Calculated properties

La replacing C in 4H-carborundum (space group P63mc, No. 186) (4H stacking, hexagonal C position, Q = -1, La relaxed off-centre, free-carrier scattering not included, N_def = 1·10²⁰ cm⁻³, orientation-averaged) was studied in r²SCAN + T-matrix and Boltzmann transport (remark: this method missed its lab check on dopants that give free carriers), where its lattice thermal conductivity at 300 K (with only the defect's mass change) equals 148 W/(m K).